Crystal & Symmetry & System & Theory & Remark & Result \\
\hline
MnS$_2$ (manganese disulphide) & - & As$_{S}$ in a sheet, 1 in 24 & r²SCAN+rVV10 & doubtful: the moment doesn't fit the electron count, so bands are partly filled on this k-mesh & total spin magnetic moment of the cell 35.25 μB; maximum local spin moment 3.158 μB \\
tetragonal Ru$_4$Rh$_5$ intermetallic & I4/mmm, No. 139 & Fe$_{Rh}$ (next to 8 Rh and 4 Ru), 1 in 15 & SOGGA & doubtful: the result may owe much to the strain of another method's geometry & total spin magnetic moment of the cell 1.797 μB; maximum local spin moment 2.543 μB \\
trigonal MgHg$_2$ZnS$_4$ (magnesium mercury zinc sulfide) & P3m1, No. 156 & Cu$_{Hg}$ (site 2 of 2), 1 in 8 & DFT-LDA & doubtful: the moment doesn't fit the electron count, so bands are partly filled on this k-mesh & total spin magnetic moment of the cell 0.555 μB; maximum local spin moment 0.136 μB \\
monoclinic Sc$_2$S$_3$ (discandium trisulfide) & C2/c, No. 15 & P$_{S}$ (site 1 of 2), 1 in 30 & TASK & - & total spin magnetic moment of the cell 1 μB; maximum local spin moment 0.381 μB \\
orthorhombic KNp$_2$Se$_6$ (potassium neptunium selenide) & Immm, No. 71 & Ba$_{K}$, 1 in 4 & GAM & doubtful & total spin magnetic moment of the cell 26.98 μB \\
Pt3Se4Te2 & - & Bi substituting for Pt (next to 3 Se and 3 Te) in a sheet, 1 in 9 & MS2 & - & total spin magnetic moment of the cell 0.999 μB; maximum local spin moment 0.097 μB \\
orthorhombic In1 Mg2 N4 Sb1 & Pmn2$_1$, No. 31 & Au$_{Mg}$, 1 in 8 & DFT (PBEsol) & - & total spin magnetic moment of the cell 0.932 μB; maximum local spin moment 0.204 μB \\
hexagonal Ba$_3$FeN$_3$ (barium iron nitride) & P6$_3$/m, No. 176 & P$_{N}$, 1 in 12 & HSE12s & - & total spin magnetic moment of the cell 0.106 μB; maximum local spin moment 2.487 μB \\
triclinic Al1 As1 Ca2 Ge1 & P$\bar{1}$, No. 2 & Pb$_{As}$, 1 in 6 & r²SCAN+rVV10 & - & total spin magnetic moment of the cell 1 μB; maximum local spin moment 0.221 μB \\
Al3As2Sb & P63mc & neutral Sb vacancy, 48-atom cell & r2SCAN meta-GGA & doubtful & total spin magnetic moment of the cell 1 μB; maximum local spin moment 0.125 μB \\
monoclinic Cu$_2$GeTe$_3$ (copper germanium telluride) & Cm, No. 8 & Co$_{Cu}$, 1 in 10 & HSE06 hybrid DFT & - & total spin magnetic moment of the cell 1.999 μB; maximum local spin moment 2.006 μB \\
orthorhombic C2 La1 Na1 O6 & Pmc2$_1$, No. 26 & Ba$_{La}$, 1 in 4 & TASK & - & total spin magnetic moment of the cell 1 μB; maximum local spin moment 0.143 μB \\
wurtzite boron nitride & - & Pt$_{B}$, 1 in 24 & DFT-LDA & - & total spin magnetic moment of the cell 1 μB; maximum local spin moment 0.337 μB \\
alpha-B & R-3m & Cr substituting for B (7-fold site), 1 in 48 & DFT (PBEsol) & - & total spin magnetic moment of the cell 3 μB; maximum local spin moment 2.241 μB \\
rhombohedral ScTl$_2$InBr$_6$ (scandium thallium indium bromide) & R3, No. 146 & S$_{Br}$ (site 2 of 2), 1 in 18 & DFT (PBEsol) & - & total spin magnetic moment of the cell 1 μB; maximum local spin moment 0.225 μB \\
trigonal S5 Se5 Sn3 Zr2 & P3m1, No. 156 & I$_{Se}$ (site 5 of 5), 1 in 15 & MS-B86bl & doubtful: the moment doesn't fit the electron count, so bands are partly filled on this k-mesh & total spin magnetic moment of the cell 0.500 μB; maximum local spin moment 0.102 μB \\
Sc4Al3N7 & Cm & neutral Sc vacancy (site 2 of 4), 42-atom cell & r2SCAN meta-GGA & doubtful: the moment doesn't fit the electron count, so bands are partly filled on this k-mesh & total spin magnetic moment of the cell 1.305 μB; maximum local spin moment 0.463 μB \\
double perovskite Sr2AlTaO6 & Fm-3m & Ru substituting for Ta, 1 in 4 & DFT (PBEsol) & - & total spin magnetic moment of the cell 3 μB \\
SrZrO3 & C2/m & neutral Sr vacancy, 40-atom cell & DFT (PBEsol) & doubtful & total spin magnetic moment of the cell 2 μB; maximum local spin moment 0.471 μB \\
rhombohedral Sc$_3$VO$_6$ (scandium vanadium oxide) & R$\bar{3}$, No. 148 & Ti$_{V}$ (site 2 of 2), 1 in 4 & WC & - & total spin magnetic moment of the cell 7 μB; maximum local spin moment 2.236 μB \\
tetragonal RbLiBr$_2$ (rubidium lithium bromide) & P4/nmm, No. 129 & Se$_{Br}$ (6-fold site), 1 in 16 & HISS & - & total spin magnetic moment of the cell 1 μB; maximum local spin moment 0.623 μB \\
rhombohedral Ga3 In1 Se2 Te2 & R3m, No. 160 & neutral V$_{In}$, 32-atom cell & r²SCAN+D3(BJ) & doubtful: the moment doesn't fit the electron count, so bands are partly filled on this k-mesh & total spin magnetic moment of the cell 0.677 μB; maximum local spin moment 0.148 μB \\
BaMnS2O8 & R-3 & neutral H interstitial, 36-atom cell & DFT (PBEsol) & - & total spin magnetic moment of the cell 14 μB; maximum local spin moment 4.125 μB \\
orthorhombic Cd6 S1 Se2 Te3 & Pmm2, No. 25 & Sb$_{Se}$, 1 in 4 & DFT (PBEsol) & doubtful & total spin magnetic moment of the cell 0.333 μB; maximum local spin moment 0.084 μB \\
Ge1 S2 Se4 Sn2 & - & Bi$_{Sn}$ in a sheet, 25% Bi & MS2 & doubtful & total spin magnetic moment of the cell 0.333 μB; maximum local spin moment 0.043 μB \\
Cs2PdSb2 & C2/c & Au substituting for Pd, 1 in 6 & DFT-LDA & doubtful & total spin magnetic moment of the cell 0.001 μB; maximum local spin moment 0.000 μB \\
tetragonal Cu$_6$MnWSe$_8$ (copper manganese tungsten selenide) & P$\bar{4}$m2, No. 115 & neutral Se$_{Cu}$ (site 2 of 3), 32-atom cell & DFT (PBEsol) & - & total spin magnetic moment of the cell 7 μB; maximum local spin moment 3.301 μB \\
orthorhombic RbKPtTe$_2$ (rubidium potassium platinum telluride) & Imm2, No. 44 & neutral V$_{Rb}$, 40-atom cell & HSE06 hybrid DFT & doubtful & total spin magnetic moment of the cell 1 μB \\
trigonal As1 Ga6 P4 Sb1 & P3m1, No. 156 & neutral V$_{P}$ (site 4 of 4), 36-atom cell & MS-PBEl & doubtful & total spin magnetic moment of the cell 1.001 μB; maximum local spin moment 0.110 μB \\
rhombohedral RbRuCl$_6$ (rubidium ruthenium chloride) & R$\bar{3}$m, No. 166 & F$_{Cl}$, 1 in 24 & optB88-vdW & - & total spin magnetic moment of the cell 0.000 μB; maximum local spin moment 1.817 μB \\
monoclinic NaH$_3$N$_2$C$_2$O$_3$ & P2$_1$/m, No. 11 & As$_{O}$ (site 1 of 3), 1 in 12 & r2SCAN meta-GGA & - & total spin magnetic moment of the cell 1 μB; maximum local spin moment 0.239 μB \\
Rb2P3 & Fmmm & neutral P vacancy (site 1 of 2), 30-atom cell & r2SCAN meta-GGA & - & total spin magnetic moment of the cell 1 μB; maximum local spin moment 0.146 μB \\